formula & space group & system & theory & remark & ionization potential [eV] & lab value \\
\hline
(0 1 0) orthorhombic Mg$_4$CdO$_5$ surface & No. 71 & 4.4 Å thick film & PBE+D3 & - & 4.91 & - \\
monoclinic Ga$_3$Te$_2$Se & No. 8 & sheet, thickness 1 layer & PBE+D3(BJ) & doubtful & 5.03 & - \\
(11$\bar{2}$0) trigonal cesium hexafluorostannate surface & No. 164 & 12.6 Å thick film & HSE06@PBE & - & 9.79 & - \\
In$_2$AlGa$_3$Se$_4$S$_2$ & - & sheet & DFT-PBEsol & doubtful & 5.85 & - \\
rhombohedral Sn$_3$SSe$_5$ & No. 146 & sheet, layer count 2 & RPBE+D3 & doubtful & 6.20 & - \\
(11$\bar{2}$0) rhombohedral PbSnTe$_2$ surface & No. 166 & 9.0 Å thick film & DFT-PBEsol & - & 4.59 & - \\
(1 0 0) β-gallium oxide surface & No. 12 & 6.0 Å thick film & RPBE & - & 6.88 & - \\
(11$\bar{2}$0) rhombohedral Ga$_3$Al$_2$Sb$_5$ surface & No. 160 & 8.8 Å thick film & DFT (LDA) & - & 4.83 & - \\
(1 0 0) orthorhombic Ga$_4$AlSb$_5$ surface & No. 44 & 8.8 Å thick film & DFT-r2SCAN & - & 4.81 & - \\
(0 1 0) monoclinic hafnium titanate surface & No. 11 & 5.5 Å thick film & DFT-PBEsol & - & 7.39 & - \\
(1 1 0) zinc-blende mercury selenide surface & No. 216 & 17.4 Å thick film & DFT (LDA) & - & 5.45 & HgSe (F-43m): ionisation energy 5.8 eV (photoelectric threshold) \\
(11$\bar{2}$0) rhombohedral IGZO surface & No. 160 & 4.9 Å thick film & DFT-r2SCAN & - & 5.94 & - \\
(1 1 0) zinc-blende silicon carbide surface & - & 6.2 Å thick hydrogen-passivated film & HSE06@PBE & - & 5.80 & - \\
(1 1 1) cubic barium chloride surface & - & 17.1 Å thick film & PBE0@PBE & - & 8.52 & - \\
(11$\bar{2}$0) rhombohedral ZnInAlO$_4$ surface & No. 160 & 8.2 Å thick film & DFT-PBE & - & 6.05 & - \\
(1 1 1) antifluorite lithium telluride surface & - & 7.4 Å thick film & DFT-PBEsol & - & 4.63 & - \\
SnS & Pnma & (110) surface, 7.5 Å film & WC & - & 5.11 & SnS (Pnma): ionisation energy 4.71 eV (single crystal, 300 K, XPS) \\
C & Fd-3m & (111) surface, 16.5 Å film, hydrogen-capped & PBE0@PBE & - & 4.34 & - \\
(11$\bar{2}$0) trigonal CdHgSe$_2$ surface & No. 156 & 4.4 Å thick film & DFT-HSE06 & - & 6.26 & - \\
(11$\bar{2}$0) rhombohedral KO$_3$Br surface & No. 160 & 12.1 Å thick film & DFT-PBE & - & 6.57 & - \\
(10$\bar{1}$0) wurtzite indium arsenide surface & No. 186 & 7.6 Å thick film & DFT-PBE & - & 4.93 & InAs (F-43m): ionisation energy 5.31 eV (photothreshold) \\
alpha-CsReO4 & I41/amd & (001) surface, 14.7 Å film & DFT (LDA) & - & 7.64 & - \\
SnGe & P21/m & (010) surface, 6.6 Å film, hydrogen-capped & DFT-r2SCAN & - & 4.79 & - \\
In2NAs & R3m & (11-20) surface, 5.8 Å film & DFT-r2SCAN & - & 4.99 & - \\